{"compound": "orthorhombic hafnium dioxide", "space_group": "Pca21, no. 29", "system": "complex of O-site N and O-site C, charge 0, spin 1/2, on the O site with 4 Hf at a mean 2.18 Å and the O site with 4 Hf at a mean 2.18 Å, about C1 symmetry, nucleus: O with 3 Hf at 2.01 to 2.26 Å, 2.59 Å from the atom with the most spin", "method": "r2SCAN on HSE06 geometries", "remark": "the electron may be partly the host's own; in a test radical the isotropic part was over 25% off the all-electron value", "¹⁷O A_iso [MHz]": -12.9, "anisotropic part b of the ¹⁷O hyperfine interaction (A∥ = a_iso + 2b) [MHz]": -4.46}
{"compound": "Si2N2O", "space_group": "Cmc21", "system": "Cr on Si's site, charge +1, spin 1/2, about C1 symmetry, nucleus: O with 1 Si at 1.65 Å and 1 Cr at 1.70 Å, 1.7 Å from the atom with the most spin", "method": "DD-PBE0 on HSE06 geometries", "¹⁷O A_iso [MHz]": 3.60, "anisotropic part b of the ¹⁷O hyperfine interaction (A∥ = a_iso + 2b) [MHz]": -6.20, "¹⁷O nuclear quadrupole coupling e²Qq/h [MHz]": -4.14, "Voronoi spin population of the atom [electrons]": 0.010}
{"compound": "rutile TiO2", "space_group": "P42/mnm", "system": "Os on Ti's site, charge +1, spin 3/2, about D2h symmetry, nucleus: O with 1 Os at 1.96 Å and 2 Ti at 1.99 to 2.00 Å, 1.96 Å from the atom with the most spin, mean of 2 alike", "method": "r2SCAN on HSE06 geometries", "remark": "in a test radical the isotropic part was over 25% off the all-electron value", "¹⁷O A_iso [MHz]": -3.10, "anisotropic part b of the ¹⁷O hyperfine interaction (A∥ = a_iso + 2b) [MHz]": 2.33}
{"compound": "quartz (silicon dioxide)", "space_group": "P3221, no. 154", "system": "complex of a Cu interstitial defect and O-site C, charge +2, spin 1/2, about C1 symmetry, nucleus: O with 2 Si at 1.60 to 1.61 Å, 2.67 Å from the atom with the most spin", "method": "PBEsol on HSE06 geometries", "remark": "may be spin-contaminated", "¹⁷O A_iso [MHz]": -21.8, "anisotropic part b of the ¹⁷O hyperfine interaction (A∥ = a_iso + 2b) [MHz]": -5.41, "¹⁷O nuclear quadrupole coupling e²Qq/h [MHz]": -4.51, "Voronoi spin population of the atom [electrons]": 0.034}
{"compound": "tetragonal SrTiO3", "space_group": "I4/mcm", "system": "Co on Ti's site, charge -1, spin 2, about C1 symmetry, nucleus: O with 1 Ti at 1.87 Å, 1 Co at 2.01 Å and 4 Sr at 2.68 to 2.80 Å, 2.01 Å from the atom with the most spin, mean of 4 alike", "method": "HSE", "remark": "the ground state is unsure; some of the distortion may be the host's own", "¹⁷O A_iso [MHz]": -15.6, "anisotropic part b of the ¹⁷O hyperfine interaction (A∥ = a_iso + 2b) [MHz]": -3.19, "¹⁷O nuclear quadrupole coupling e²Qq/h [MHz]": -1.78, "asymmetry of the EFG tensor": 0.22, "Voronoi spin population of the atom [electrons]": 0.080, "spin-up minus spin-down s occupation in the atom's PAW sphere [electrons]": 0.008}
{"compound": "B1 magnesia", "system": "complex of a vacant Mg site and Mg-site Na, charge 0, spin 3/2, about Cs symmetry, nucleus: O with 5 Mg at 2.04 to 2.08 Å, 3.05 Å from the atom with the most spin, mean of 2 alike", "method": "r2SCAN on HSE06 geometries", "remark": "in a test radical the isotropic part was over 25% off the all-electron value", "¹⁷O A_iso [MHz]": -7.12, "anisotropic part b of the ¹⁷O hyperfine interaction (A∥ = a_iso + 2b) [MHz]": -6.08}
{"compound": "ordered Hf0.5Zr0.5O2", "space_group": "Pc, no. 7", "system": "complex of Hf-site Sc and O-site N, polar orthorhombic phase, Hf and Zr in alternate (001) planes, charge +3, spin 1/2, on the O site with 2 Hf and 1 Zr at a mean 2.11 Å, about C1 symmetry, nucleus: O with 1 N at 1.35 Å, 1 Sc at 2.25 Å and 2 Zr at 2.31 to 2.45 Å, 1.35 Å from the atom with the most spin", "method": "PBEsol on HSE06 geometries", "¹⁷O A_iso [MHz]": -9.77, "anisotropic part b of the ¹⁷O hyperfine interaction (A∥ = a_iso + 2b) [MHz]": -26.0, "¹⁷O nuclear quadrupole coupling e²Qq/h [MHz]": -11.6, "Voronoi spin population of the atom [electrons]": 0.150}
{"compound": "cubic yttrium(III) oxide", "system": "complex of O-site N and Y-site Ca, charge -1, spin 1/2, on the Y site with 6 O at a mean 2.28 Å, about C1 symmetry, nucleus: O with 4 Y at 2.26 to 2.31 Å, 3.0 Å from the atom with the most spin", "method": "r2SCAN on HSE06 geometries", "remark": "in a test radical the isotropic part was over 25% off the all-electron value", "¹⁷O A_iso [MHz]": -12.5, "anisotropic part b of the ¹⁷O hyperfine interaction (A∥ = a_iso + 2b) [MHz]": -5.81}
{"compound": "α-aluminium oxide", "space_group": "R-3c, no. 167", "system": "Al-site Ru, charge -2, spin 1/2, about C1 symmetry, nucleus: O with 4 Al at 1.79 to 2.09 Å, 4.31 Å from the atom with the most spin", "method": "DD-PBE0 on HSE06 geometries", "remark": "this charge is never the stable one", "¹⁷O A_iso [MHz]": -4.40, "anisotropic part b of the ¹⁷O hyperfine interaction (A∥ = a_iso + 2b) [MHz]": -0.40, "¹⁷O nuclear quadrupole coupling e²Qq/h [MHz]": -2.28, "Voronoi spin population of the atom [electrons]": 0.003}
{"compound": "m-zirconium oxide", "system": "complex of Zr-site Nb and Zr-site Hf, charge -1, spin 1, about C1 symmetry, nucleus: O with 3 Zr at 2.13 to 2.24 Å and 1 Nb at 2.21 Å, 2.21 Å from the atom with the most spin", "method": "PBEsol on HSE06 geometries", "¹⁷O A_iso [MHz]": 1.00, "anisotropic part b of the ¹⁷O hyperfine interaction (A∥ = a_iso + 2b) [MHz]": -2.40, "¹⁷O nuclear quadrupole coupling e²Qq/h [MHz]": -1.23, "Voronoi spin population of the atom [electrons]": 0.060}
{"compound": "β-gallia", "space_group": "C2/m, no. 12", "system": "complex of Ga-site Hf and Ga-site Fe, charge +1, spin 5/2, on the Ga site with 6 O at a mean 2.00 Å and the Ga site with 6 O at a mean 2.00 Å, about C1 symmetry, nucleus: O with 3 Ga at 1.87 to 2.10 Å and 1 Fe at 2.05 Å, 2.05 Å from the atom with the most spin", "method": "DD-PBE0 on HSE06 geometries", "¹⁷O A_iso [MHz]": -9.95, "anisotropic part b of the ¹⁷O hyperfine interaction (A∥ = a_iso + 2b) [MHz]": -2.92, "¹⁷O nuclear quadrupole coupling e²Qq/h [MHz]": -2.57, "Voronoi spin population of the atom [electrons]": 0.087}
{"compound": "hexagonal lanthanum(III) oxide", "system": "complex of La-site Ge and O-site F, charge -1, spin 1/2, on the O site with 4 La at a mean 2.39 Å, about C1 symmetry, nucleus: O with 3 La at 2.25 to 2.34 Å, 2.65 Å from the atom with the most spin", "method": "PBEsol on HSE06 geometries", "remark": "this charge is never the stable one", "¹⁷O A_iso [MHz]": -6.76, "anisotropic part b of the ¹⁷O hyperfine interaction (A∥ = a_iso + 2b) [MHz]": -5.68, "¹⁷O nuclear quadrupole coupling e²Qq/h [MHz]": -1.33, "Voronoi spin population of the atom [electrons]": 0.052}
{"compound": "rutile stannic oxide", "system": "Sn-site vanadium, charge 0, spin 1/2, about D2h symmetry, nucleus: O with 3 Sn at 2.05 to 2.06 Å, 3.63 Å from the atom with the most spin, mean of 4 alike", "method": "DD-PBE0 on HSE06 geometries", "¹⁷O A_iso [MHz]": -0.72, "anisotropic part b of the ¹⁷O hyperfine interaction (A∥ = a_iso + 2b) [MHz]": -0.21, "¹⁷O nuclear quadrupole coupling e²Qq/h [MHz]": 6.73, "Voronoi spin population of the atom [electrons]": 0.000}
{"compound": "wurtzite zinc(II) oxide", "space_group": "P63mc, no. 186", "system": "Zn-site Re, charge +3, spin 1, about C3v symmetry, nucleus: O with 4 Zn at 1.90 to 2.00 Å, 4.36 Å from the atom with the most spin, mean of 6 alike", "method": "PBEsol on HSE06 geometries", "¹⁷O A_iso [MHz]": -2.00, "anisotropic part b of the ¹⁷O hyperfine interaction (A∥ = a_iso + 2b) [MHz]": -0.47, "¹⁷O nuclear quadrupole coupling e²Qq/h [MHz]": -0.81, "Voronoi spin population of the atom [electrons]": 0.005}
{"compound": "rutile germanium oxide", "space_group": "P42/mnm, no. 136", "system": "complex of a vacant O site and Ge-site Ga, charge 0, spin 1/2, about Cs symmetry, nucleus: O with 3 Ge at 1.85 to 1.94 Å, 3.32 Å from the atom with the most spin, mean of 2 alike", "method": "r2SCAN on HSE06 geometries", "remark": "this charge is never the stable one; in a test radical the isotropic part was over 25% off the all-electron value", "¹⁷O A_iso [MHz]": -19.8, "anisotropic part b of the ¹⁷O hyperfine interaction (A∥ = a_iso + 2b) [MHz]": -3.38}
{"compound": "zircon-type hafnium orthosilicate", "system": "complex of O-site N and O-site N, charge -1, spin 1/2, about C1 symmetry, nucleus: O with 1 Si at 1.63 Å and 2 Hf at 2.12 to 2.25 Å, 2.81 Å from the atom with the most spin", "method": "r2SCAN on HSE06 geometries", "remark": "this charge is never the stable one; in a test radical the isotropic part was over 25% off the all-electron value", "¹⁷O A_iso [MHz]": -4.16, "anisotropic part b of the ¹⁷O hyperfine interaction (A∥ = a_iso + 2b) [MHz]": -3.15}
{"compound": "ZrSiO4", "space_group": "I41/amd", "system": "F on O's site next to interstitial H, charge +1, spin 1/2, about C1 symmetry, nucleus: O with 1 Si at 1.62 Å and 2 Zr at 2.13 to 2.27 Å, 2.27 Å from the atom with the most spin", "method": "PBEsol on HSE06 geometries", "remark": "this charge is never the stable one", "¹⁷O A_iso [MHz]": 1.83, "anisotropic part b of the ¹⁷O hyperfine interaction (A∥ = a_iso + 2b) [MHz]": -0.92, "¹⁷O nuclear quadrupole coupling e²Qq/h [MHz]": -2.50, "Voronoi spin population of the atom [electrons]": 0.014}